[HSE06 on r2SCAN geometries] amorphous InGaZnO4, Zn atom (bonded to 4 O; 2.34 Å from the defect) at interstitial H (charge +1; as a hydroxyl; nearest metals Zn at 2.3 Å, In at 2.5 Å, Zn at 2.6 Å, Ga at 2.6 Å and Zn at 2.8 Å) (remark: such values missed their lab check; a learned potential made the glass): electric quadrupole interaction constant C_Q(⁶⁷Zn) = 31.2 MHz